Compound	System	Functional	Remark	Result
amorphous indium gallium oxide with an atomic In:Ga ratio of 1:2	O atom (bonded to 2 In and 1 Ga; 2.76 Å from the defect) at interstitial H (charge -1; as H on metal; nearest metals In at 1.8 Å, Ga at 1.9 Å, Ga at 2.6 Å, In at 2.7 Å and Ga at 3.2 Å)	r2SCAN	not checked against measurements; a learned potential made the glass; usually not the lowest form at this charge; without the cell's charged background, about 0.2 eV higher per unit of positive charge; with the core hole its sign may differ	initial-state contribution to the O 1s binding energy shift from the average over O atoms in the defect-free film -0.16 eV; ΔEB(O 1s, initial state) with respect to the same site in the defect-free cell 0.01 eV
a-In–Ga–Zn–O with cation ratio In:Ga:Zn = 4:1:1	O atom (neighbours In at 2.03 Å (which has 4 O), Zn at 2.07 Å (5 O), In at 2.08 Å (5 O); 2.81 Å from the defect) at an O vacancy (charge 0; the missing O was bonded to 4 In; nearest metals In at 2.0 Å, In at 2.1 Å, In at 2.5 Å, In at 2.7 Å and Ga at 3.4 Å)	r2SCAN	not checked against measurements; a learned potential made the glass; with the core hole its sign may differ	initial-state contribution to the O 1s binding energy shift from the average over O atoms in the defect-free film 0.26 eV; ΔEB(O 1s, initial state) with respect to the same site in the defect-free cell 0.63 eV
a-In–Ga–Zn–O with cation ratio In:Ga:Zn = 3:2:1	O atom (bonded to 2 In and 2 Ga; 3.96 Å from the defect) at an O vacancy holding one H (charge +1; as H on metal; the missing O was bonded to 2 In and 1 Ga; nearest metals In at 1.9 Å, In at 2.1 Å, Ga at 2.7 Å, Ga at 3.1 Å and Ga at 3.4 Å)	r2SCAN	not checked against measurements; a learned potential made the glass; without the cell's charged background, about 0.2 eV higher per unit of positive charge; with the core hole its sign may differ	initial-state contribution to the O 1s binding energy shift from the average over O atoms in the defect-free film 0.19 eV; ΔEB(O 1s, initial state) with respect to the same site in the defect-free cell -0.11 eV
amorphous Ga-Zn oxide (Ga:Zn = 1:5)	O atom (bonded to 4 Zn; 2.29 Å from the defect) at an O vacancy holding one H (charge +1; as H on metal; the missing O was bonded to 1 Ga and 3 Zn; nearest metals Ga at 1.7 Å, Zn at 2.0 Å, Zn at 2.3 Å, Zn at 2.4 Å and Zn at 3.4 Å)	r2SCAN	not checked against measurements; a learned potential made the glass; without the cell's charged background, about 0.2 eV higher per unit of positive charge; with the core hole its sign may differ	initial-state contribution to the O 1s binding energy shift from the average over O atoms in the defect-free film 0.34 eV; ΔEB(O 1s, initial state) with respect to the same site in the defect-free cell 0.70 eV
a-In–Ga–Zn–O with cation ratio In:Ga:Zn = 2:1:3	O atom (bonded to 2 In and 2 Zn; 3.63 Å from the defect) at an O vacancy (charge 0; the missing O was bonded to 3 In and 1 Zn; nearest metals In at 1.7 Å, Zn at 1.9 Å, In at 2.5 Å, In at 2.6 Å and In at 3.2 Å)	r2SCAN	not checked against measurements; a learned potential made the glass; includes a lasting rearrangement of the glass; with the core hole its sign may differ	initial-state contribution to the O 1s binding energy shift from the average over O atoms in the defect-free film 0.00 eV; ΔEB(O 1s, initial state) with respect to the same site in the defect-free cell -0.16 eV
a-In–Ga–Zn–O with cation ratio In:Ga:Zn = 2:1:1	O atom (bonded to 3 In; to 4 In without the defect; 3.82 Å from the defect) at interstitial H (charge +1; as a hydroxyl; nearest metals Zn at 2.6 Å, In at 2.7 Å, In at 3.0 Å, In at 3.0 Å and In at 3.0 Å)	r2SCAN	not checked against measurements; a learned potential made the glass; includes a lasting rearrangement of the glass; without the cell's charged background, about 0.2 eV higher per unit of positive charge; with the core hole its sign may differ	initial-state contribution to the O 1s binding energy shift from the average over O atoms in the defect-free film -0.45 eV; ΔEB(O 1s, initial state) with respect to the same site in the defect-free cell -0.46 eV
amorphous indium gallium oxide with an atomic In:Ga ratio of 1:5	O atom (bonded to 3 Ga; 3.77 Å from the defect) at an O vacancy holding two H (charge +2; as one H on metal and a hydroxyl; the missing O was bonded to 3 Ga; nearest metals Ga at 1.9 Å, Ga at 1.9 Å, Ga at 3.1 Å, Ga at 3.8 Å and Ga at 3.9 Å)	r2SCAN	not checked against measurements; a learned potential made the glass; without the cell's charged background, about 0.2 eV higher per unit of positive charge; with the core hole its sign may differ	initial-state contribution to the O 1s binding energy shift from the average over O atoms in the defect-free film -0.10 eV; ΔEB(O 1s, initial state) with respect to the same site in the defect-free cell 0.27 eV
a-In–Ga–Zn–O with cation ratio In:Ga:Zn = 1:2:1	O atom (bonded to 3 Ga and 1 Zn; 3.51 Å from the defect) at interstitial H (charge -1; as a hydroxyl; nearest metals Ga at 2.5 Å, Ga at 2.5 Å, Ga at 2.8 Å, In at 2.8 Å and In at 3.0 Å)	r2SCAN	not checked against measurements; a learned potential made the glass; it may ionize in a larger cell; metals trap two of the electrons, and in HSE06 such forms are almost never as stable as charge +1; includes a lasting rearrangement of the glass; without the cell's charged background, about 0.2 eV higher per unit of positive charge; with the core hole its sign may differ	initial-state contribution to the O 1s binding energy shift from the average over O atoms in the defect-free film 0.14 eV; ΔEB(O 1s, initial state) with respect to the same site in the defect-free cell -0.04 eV
a-In–Ga–Zn–O with cation ratio In:Ga:Zn = 2:3:1	O atom (bonded to 1 In, 1 Ga and 1 Zn; 3.77 Å from the defect) at an O vacancy (charge +2; the missing O was bonded to 2 In, 1 Ga and 1 Zn; nearest metals In at 2.3 Å, Zn at 2.3 Å, In at 2.9 Å, Ga at 2.9 Å and Ga at 3.4 Å)	r2SCAN	not checked against measurements; a learned potential made the glass; without the cell's charged background, about 0.2 eV higher per unit of positive charge; with the core hole its sign may differ	initial-state contribution to the O 1s binding energy shift from the average over O atoms in the defect-free film -0.22 eV; ΔEB(O 1s, initial state) with respect to the same site in the defect-free cell 0.20 eV
amorphous In-Zn oxide (In:Zn = 5:1)	O atom (bonded to 4 In; 3.35 Å from the defect) at interstitial H (charge -1; as H on metal; nearest metals In at 1.8 Å, In at 1.9 Å, In at 3.0 Å, In at 3.5 Å and Zn at 3.6 Å)	r2SCAN	not checked against measurements; a learned potential made the glass; usually not the lowest form at this charge; without the cell's charged background, about 0.2 eV higher per unit of positive charge; with the core hole its sign may differ	initial-state contribution to the O 1s binding energy shift from the average over O atoms in the defect-free film 0.02 eV; ΔEB(O 1s, initial state) with respect to the same site in the defect-free cell 0.11 eV
amorphous gallium zinc oxide with an atomic Ga:Zn ratio of 2:1	O atom (bonded to 3 Ga and 1 Zn; to 2 Ga and 1 Zn without the defect; 3.62 Å from the defect) at interstitial H (charge -1; as a hydroxyl; nearest metals Ga at 2.5 Å, Zn at 2.5 Å, Ga at 2.5 Å, Ga at 2.7 Å and Ga at 2.8 Å)	r2SCAN	not checked against measurements; a learned potential made the glass; metals trap two of the electrons; without the cell's charged background, about 0.2 eV higher per unit of positive charge; with the core hole its sign may differ	initial-state contribution to the O 1s binding energy shift from the average over O atoms in the defect-free film 0.34 eV; ΔEB(O 1s, initial state) with respect to the same site in the defect-free cell 0.18 eV
amorphous In-Zn oxide (In:Zn = 1:2)	O atom (bonded to 3 In and 1 Zn; to 3 In and 2 Zn without the defect; 3.13 Å from the defect) at an O vacancy (charge 0; the missing O was bonded to 2 In and 2 Zn; nearest metals Zn at 2.1 Å, Zn at 2.2 Å, In at 2.3 Å, In at 2.6 Å and Zn at 3.3 Å)	r2SCAN	not checked against measurements; a learned potential made the glass; with the core hole its sign may differ	initial-state contribution to the O 1s binding energy shift from the average over O atoms in the defect-free film 0.20 eV; ΔEB(O 1s, initial state) with respect to the same site in the defect-free cell 0.17 eV
amorphous gallium zinc oxide with an atomic Ga:Zn ratio of 5:1	O vacancy holding one H (charge +1)	r2SCAN	not checked against measurements; a learned potential made the glass; without the cell's charged background, about 0.2 eV higher per unit of positive charge; with the core hole its sign may differ; some sites include a lasting rearrangement of the glass	site-averaged initial-state chemical shift of the O 1s binding energy (mean for neighbouring O atoms up to 4 Å from the defect, relative to their own defect-free values, 24 defect sites) 0.11 eV; ΔBE(O 1s) (initial state, with defect minus without for the same atoms, mean over O at r ≤ 4 Å from the defect, min over 24 sites) -0.08 eV; maximum over 24 defect sites of the mean initial-state O 1s core-level binding-energy shift of O atoms within 4 Å of the defect, relative to the same atoms without the defect 0.33 eV
amorphous indium zinc oxide with an atomic In:Zn ratio of 2:1	O atom (bonded to 3 In; 2.82 Å from the defect) at two interstitial H from a split H2 (charge 0; as one H on metal and a hydroxyl; the metals nearest to either H are Zn at 1.7 Å, In at 2.1 Å, In at 2.6 Å, In at 2.8 Å and In at 2.9 Å)	r2SCAN	not checked against measurements; a learned potential made the glass; with the core hole its sign may differ	initial-state contribution to the O 1s binding energy shift from the average over O atoms in the defect-free film -0.33 eV; ΔEB(O 1s, initial state) with respect to the same site in the defect-free cell -0.14 eV
a-In–Ga–Zn–O with cation ratio In:Ga:Zn = 1:4:1	O atom (bonded to 3 Ga; 3.27 Å from the defect) at interstitial H (charge -1; as a hydroxyl; nearest metals Ga at 2.4 Å, Ga at 2.4 Å, Ga at 2.5 Å, In at 2.6 Å and Ga at 2.8 Å)	r2SCAN	not checked against measurements; a learned potential made the glass; metals trap two of the electrons, and in HSE06 such forms are almost never as stable as charge +1; includes a lasting rearrangement of the glass; without the cell's charged background, about 0.2 eV higher per unit of positive charge; with the core hole its sign may differ	initial-state contribution to the O 1s binding energy shift from the average over O atoms in the defect-free film 0.10 eV; ΔEB(O 1s, initial state) with respect to the same site in the defect-free cell 0.33 eV
amorphous indium gallium oxide with an atomic In:Ga ratio of 1:1	O atom (bonded to 1 In and 2 Ga; 2.86 Å from the defect) at interstitial H (charge +1; as a hydroxyl; nearest metals Ga at 2.5 Å, In at 2.6 Å, In at 2.9 Å, Ga at 3.1 Å and Ga at 3.2 Å)	r2SCAN	not checked against measurements; a learned potential made the glass; without the cell's charged background, about 0.2 eV higher per unit of positive charge; with the core hole its sign may differ	initial-state contribution to the O 1s binding energy shift from the average over O atoms in the defect-free film -0.45 eV; ΔEB(O 1s, initial state) with respect to the same site in the defect-free cell 0.01 eV
amorphous Ga2O3	O atom (bonded to 3 Ga; 3.63 Å from the defect) at interstitial H (charge +1; as a hydroxyl; nearest metals Ga at 2.5 Å, Ga at 2.5 Å, Ga at 2.8 Å, Ga at 2.9 Å and Ga at 3.2 Å)	r2SCAN	not checked against measurements; a learned potential made the glass; includes a lasting rearrangement of the glass; without the cell's charged background, about 0.2 eV higher per unit of positive charge; with the core hole its sign may differ	initial-state contribution to the O 1s binding energy shift from the average over O atoms in the defect-free film 0.15 eV; ΔEB(O 1s, initial state) with respect to the same site in the defect-free cell 0.18 eV
a-In–Ga–Zn–O with cation ratio In:Ga:Zn = 5:1:3	O atom (bonded to 3 In and 1 Zn; 2.74 Å from the defect) at an O vacancy holding one H (charge -1; as H on metal; the missing O was bonded to 1 In, 1 Ga and 1 Zn; nearest metals Zn at 1.5 Å, In at 2.1 Å, Ga at 2.5 Å, Zn at 3.3 Å and Zn at 3.4 Å)	r2SCAN	not checked against measurements; a learned potential made the glass; it may ionize in a larger cell; metals trap two of the electrons, and in HSE06 such forms are almost never as stable as charge +1; without the cell's charged background, about 0.2 eV higher per unit of positive charge; with the core hole its sign may differ	initial-state contribution to the O 1s binding energy shift from the average over O atoms in the defect-free film 0.05 eV; ΔEB(O 1s, initial state) with respect to the same site in the defect-free cell 0.03 eV
amorphous Ga-Zn oxide (Ga:Zn = 1:2)	O atom (bonded to 4 Zn; 3.04 Å from the defect) at an O vacancy (charge 0; the missing O was bonded to 1 Ga and 3 Zn; nearest metals Zn at 1.4 Å, Ga at 1.7 Å, Zn at 2.5 Å, Zn at 2.7 Å and Zn at 2.8 Å)	r2SCAN	not checked against measurements; a learned potential made the glass; with the core hole its sign may differ	initial-state contribution to the O 1s binding energy shift from the average over O atoms in the defect-free film -0.26 eV; ΔEB(O 1s, initial state) with respect to the same site in the defect-free cell -0.37 eV
amorphous indium gallium oxide with an atomic In:Ga ratio of 2:1	O atom (bonded to 4 In; to 4 In and 1 Ga without the defect; 2.68 Å from the defect) at an O vacancy holding two H (charge +2; as one H on metal and a hydroxyl; the missing O was bonded to 1 In and 2 Ga; nearest metals Ga at 2.0 Å, Ga at 2.1 Å, In at 2.4 Å, In at 3.0 Å and Ga at 3.7 Å)	r2SCAN	not checked against measurements; a learned potential made the glass; without the cell's charged background, about 0.2 eV higher per unit of positive charge; with the core hole its sign may differ	initial-state contribution to the O 1s binding energy shift from the average over O atoms in the defect-free film -0.19 eV; ΔEB(O 1s, initial state) with respect to the same site in the defect-free cell 0.24 eV
a-In–Ga–Zn–O with cation ratio In:Ga:Zn = 5:1:6	O atom (bonded to 3 In and 1 Ga; to 3 In without the defect; 2.64 Å from the defect) at an O vacancy holding one H (charge -1; as H on metal; the missing O was bonded to 3 In and 1 Ga; nearest metals In at 2.2 Å, In at 2.6 Å, Ga at 2.7 Å, In at 2.8 Å and In at 3.3 Å)	r2SCAN	not checked against measurements; a learned potential made the glass; it may ionize in a larger cell; metals trap two of the electrons, and in HSE06 such forms are almost never as stable as charge +1; without the cell's charged background, about 0.2 eV higher per unit of positive charge; with the core hole its sign may differ	initial-state contribution to the O 1s binding energy shift from the average over O atoms in the defect-free film 0.78 eV; ΔEB(O 1s, initial state) with respect to the same site in the defect-free cell 1.08 eV
amorphous In-Ga-Zn oxide (In:Ga:Zn = 2:1:2)	O atom (bonded to 1 In and 2 Ga; 2.64 Å from the defect) at an O vacancy (charge +2; the missing O was bonded to 2 In, 1 Ga and 1 Zn; nearest metals Ga at 1.6 Å, Zn at 1.9 Å, In at 2.5 Å, In at 2.7 Å and In at 3.3 Å)	r2SCAN	not checked against measurements; a learned potential made the glass; includes a lasting rearrangement of the glass; without the cell's charged background, about 0.2 eV higher per unit of positive charge; with the core hole its sign may differ	initial-state contribution to the O 1s binding energy shift from the average over O atoms in the defect-free film 0.31 eV; ΔEB(O 1s, initial state) with respect to the same site in the defect-free cell 0.24 eV